First-principles data

AlCo3Mn2 (Cmmm, No. 65) | PBEsol | lattice parameter a: 3.952 Å | unit-cell edge length b: 11.87 Å | c: 2.842 Å | mass density: 7.816 g/cm^3 | average nearest-neighbor distance: 2.421 Å | minimum distance from Al to its nearest neighbors: 2.434 Å
AuIn2Pd11Sc2 (I4/mmm, No. 139) | r²SCAN | electronic DOS in a window of about ±0.4 eV centered on the Fermi energy: 0.568 states/eV per atom
AlGaSb2 (Pmm2, No. 25) | WC (remark: doubtful: it includes the strain energy of another functional's geometry) | E_rel (reference: P-4m2 ordering, 22% unlike pairs): 1.215 meV atom⁻¹
Li10P2Se12Si (P4_2mc, No. 105), -0.5% uniaxial strain along [100] | PBEsol | average electron effective mass: 0.43 m_e